Calculations on AsP₃ in P1̄ with HSE06+D3(BJ) (remark: doubtful: it includes the strain energy of another functional's geometry) yield a ΔE_mix vs. Cmce P and Cmce As of 25.98 meV/atom.